Zr6CN3 in #146
functional: r²SCAN
elastic modulus c11: 345 GPa
elastic modulus c12: 140 GPa
elastic modulus c13: 114 GPa
elastic modulus c33: 369 GPa
elastic modulus c44: 112 GPa
elastic modulus c14: -4.1 GPa

YScSe3 in C2
functional: r2SCAN+rVV10
elastic modulus c44: 34.0 GPa
elastic modulus c55: 36.5 GPa
elastic modulus c66: 32.9 GPa
elastic modulus c15: -5.4 GPa
elastic modulus c25: 4.4 GPa
elastic modulus c35: -0.2 GPa

Zr3S in #63
functional: r²SCAN
elastic modulus c44: 56.9 GPa
elastic modulus c55: 77.7 GPa
elastic modulus c66: 63.1 GPa

VZnGa2 in I-4m2
functional: r²SCAN
elastic modulus c11: 211 GPa
elastic modulus c12: 107 GPa
elastic modulus c13: 62.2 GPa
elastic modulus c33: 210 GPa
elastic modulus c44: 75.4 GPa
elastic modulus c66: 123 GPa

Mn3In2F8 in #12
functional: r2SCAN+U+rVV10
elastic modulus c11: 17.7 GPa
elastic modulus c12: 12.9 GPa
elastic modulus c13: 16.1 GPa
elastic modulus c22: 54.5 GPa
elastic modulus c23: 19.0 GPa
elastic modulus c33: 48.3 GPa

PtTe5 in #10
functional: r2SCAN+rVV10
elastic modulus c46: -17.2 GPa

ScHfZn4 in #47
functional: r²SCAN
elastic modulus c44: 80.9 GPa
elastic modulus c55: 68.4 GPa
elastic modulus c66: 68.7 GPa

CuSc2(P2O7)2 in #14
functional: r²SCAN
elastic modulus c11: 122 GPa
elastic modulus c12: 37.3 GPa
elastic modulus c13: 22.4 GPa
elastic modulus c22: 90.0 GPa
elastic modulus c23: 18.8 GPa
elastic modulus c33: 140 GPa

CaAu4Si2 in #65
functional: r²SCAN
elastic modulus c44: 35.2 GPa
elastic modulus c55: 10.7 GPa
elastic modulus c66: 37.7 GPa

Fe2Rh5Ir in I4/mmm
functional: r²SCAN
elastic modulus c11: 460 GPa
elastic modulus c12: 105 GPa
elastic modulus c13: 198 GPa
elastic modulus c33: 376 GPa
elastic modulus c44: 173 GPa
elastic modulus c66: 83.7 GPa

FrVOCl4 in #5
functional: r2SCAN+U+rVV10
elastic modulus c44: 11.7 GPa
elastic modulus c55: 8.2 GPa
elastic modulus c66: 6.6 GPa
elastic modulus c15: 7.1 GPa
elastic modulus c25: -1.8 GPa
elastic modulus c35: -3.9 GPa

Ba3Hg10In in #71
functional: r²SCAN
elastic modulus c11: 53.2 GPa
elastic modulus c12: 34.1 GPa
elastic modulus c13: 20.4 GPa
elastic modulus c22: 51.2 GPa
elastic modulus c23: 28.4 GPa
elastic modulus c33: 54.0 GPa

Ti2NiPd6 in #69
functional: r²SCAN
elastic modulus c44: 67.8 GPa
elastic modulus c55: 92.9 GPa
elastic modulus c66: 82.7 GPa

C2H4K2N8O2 in #14
functional: r2SCAN+rVV10
elastic modulus c46: 1.4 GPa

ordered Sn0.5Ge0.5F3 in #12
functional: r²SCAN
elastic modulus c11: 27.5 GPa
elastic modulus c12: 45.4 GPa
elastic modulus c13: 28.0 GPa
elastic modulus c22: 107 GPa
elastic modulus c23: 51.2 GPa
elastic modulus c33: 84.6 GPa

C2H9NO6P2 in #2
functional: r2SCAN+rVV10
elastic modulus c24: -5.6 GPa
elastic modulus c25: -1.6 GPa
elastic modulus c26: -0.9 GPa
elastic modulus c34: 0.7 GPa
elastic modulus c35: -1.0 GPa
elastic modulus c36: 1.8 GPa

FeRh2Ir8 in #12
functional: r²SCAN
elastic modulus c11: 614 GPa
elastic modulus c12: 235 GPa
elastic modulus c13: 156 GPa
elastic modulus c22: 533 GPa
elastic modulus c23: 235 GPa
elastic modulus c33: 607 GPa

La5Fe2 in C2/c
functional: r²SCAN
elastic modulus c11: 56.2 GPa
elastic modulus c12: 21.4 GPa
elastic modulus c13: 18.7 GPa
elastic modulus c22: 45.1 GPa
elastic modulus c23: 21.7 GPa
elastic modulus c33: 46.0 GPa

Ba2In2SnBi4 in #12
functional: r2SCAN+rVV10
elastic modulus c46: 3.6 GPa

CaLaNiCu in #38
functional: r²SCAN
elastic modulus c44: 22.6 GPa
elastic modulus c55: 19.4 GPa
elastic modulus c66: 16.7 GPa

GaSnO2F in P4mm
functional: r²SCAN
elastic modulus c11: 165 GPa
elastic modulus c12: 133 GPa
elastic modulus c13: 30.7 GPa
elastic modulus c33: 37.7 GPa
elastic modulus c44: 31.7 GPa
elastic modulus c66: 116 GPa

Sc3Ni2Zn in #123
functional: r²SCAN
elastic modulus c11: 166 GPa
elastic modulus c12: 77.1 GPa
elastic modulus c13: 69.9 GPa
elastic modulus c33: 156 GPa
elastic modulus c44: 51.7 GPa
elastic modulus c66: 52.8 GPa

Sc2ZnAl2 in #12
functional: r²SCAN
elastic modulus c11: 163 GPa
elastic modulus c12: 50.1 GPa
elastic modulus c13: 33.5 GPa
elastic modulus c22: 145 GPa
elastic modulus c23: 63.9 GPa
elastic modulus c33: 135 GPa

AgTa2F12 in #2
functional: r2SCAN+rVV10
elastic modulus c24: 3.7 GPa
elastic modulus c25: -1.6 GPa
elastic modulus c26: 3.9 GPa
elastic modulus c34: 0.8 GPa
elastic modulus c35: -0.5 GPa
elastic modulus c36: -3.3 GPa

Ba8Sb4H2O in #139
functional: r2SCAN+rVV10
elastic modulus c11: 71.2 GPa
elastic modulus c12: 20.7 GPa
elastic modulus c13: 17.8 GPa
elastic modulus c33: 74.6 GPa
elastic modulus c44: 17.5 GPa
elastic modulus c66: 26.6 GPa

LaPtCu4 in #187
functional: r²SCAN
elastic modulus c11: 177 GPa
elastic modulus c12: 101 GPa
elastic modulus c13: 89.9 GPa
elastic modulus c33: 214 GPa
elastic modulus c44: 35.0 GPa

CoCu in #156
functional: r²SCAN
elastic modulus c11: 316 GPa
elastic modulus c12: 148 GPa
elastic modulus c13: 101 GPa
elastic modulus c33: 339 GPa
elastic modulus c44: 59.5 GPa
elastic modulus c14: -22.8 GPa

Ag3Au3In in #176
functional: r²SCAN
elastic modulus c11: 162 GPa
elastic modulus c12: 107 GPa
elastic modulus c13: 85.9 GPa
elastic modulus c33: 168 GPa
elastic modulus c44: 20.9 GPa

Sc6AsTe3Se2 in #12
functional: r²SCAN
elastic modulus c44: 57.9 GPa
elastic modulus c55: 58.1 GPa
elastic modulus c66: 42.3 GPa
elastic modulus c15: -19.7 GPa
elastic modulus c25: 19.2 GPa
elastic modulus c35: -0.2 GPa

Ti2TaMo2 in #166
functional: r²SCAN
elastic modulus c11: 270 GPa
elastic modulus c12: 155 GPa
elastic modulus c13: 132 GPa
elastic modulus c33: 280 GPa
elastic modulus c44: 72.2 GPa
elastic modulus c14: 13.4 GPa

MgAgAu2 in I-4m2
functional: r²SCAN
elastic modulus c11: 140 GPa
elastic modulus c12: 100 GPa
elastic modulus c13: 100 GPa
elastic modulus c33: 142 GPa
elastic modulus c44: 46.2 GPa
elastic modulus c66: 48.6 GPa

LaPtAl2 in #63
functional: r²SCAN
elastic modulus c44: 43.3 GPa
elastic modulus c55: 76.6 GPa
elastic modulus c66: 31.3 GPa